First-principles data

## beta-Si3N4 (P63/m), Ga substituting for Si, 1 in 12
r2SCAN+rVV10 results
remark: doubtful: the moment doesn't fit the electron count, so bands are partly filled on this k-mesh
net spin moment of the cell: 0.770 μB
largest spin moment on one atom: 0.169 μB

## Na2AgSb (Cmcm), Ge substituting for Sb, 25% Ge
HSEsol results
remark: doubtful: the k-mesh, or the interpolation on it, may be too coarse
net spin moment of the cell: 0.250 μB
largest spin moment on one atom: 0.045 μB

## hexagonal WMoSe4 (P-6m2), Bi incorporated on the Se sublattice (next to 3 W), 1 out of 16
PBE+D3(BJ) results
remark: doubtful: the moment doesn't fit the electron count, so bands are partly filled on this k-mesh
net spin moment of the cell: 0.707 μB
largest spin moment on one atom: 0.068 μB

## monoclinic Ta2NbVN4 (Cm), neutral vacancy on the Ta sublattice (site 1 of 2), supercell size: 24 atoms
DFT-HSE06 results
net spin moment of the cell: 1.152 μB
largest spin moment on one atom: 0.978 μB